Computed values

| compound | case | theory | remark | quadrupole coupling C_Q of ¹⁷O [MHz] |
|---|---|---|---|---|
| amorphous InGaZnO<sub>4</sub> | O atom (bonded to 3 In and 1 Ga; 3.51 Å from the defect) at interstitial H (charge +1; as a hydroxyl; nearest metals Ga at 2.5 Å, Zn at 2.6 Å, Zn at 2.7 Å, In at 2.7 Å and Zn at 3.1 Å) | HSE06 on r²SCAN geometries | such values missed their lab check; a learned potential made the glass | -2.79 |